Simulation summary

r2SCAN+D3(BJ) gives a 2D sheet of MoTaS2Se2 (P2/m) (2L) a cleavage energy E_cl of 0.5 J/m^2.

r2SCAN+SOC gives the (110) GaNi2La2 surface (Cmmm) (11.3 Å thin film) a surface energy γ of 1.2 J/m^2.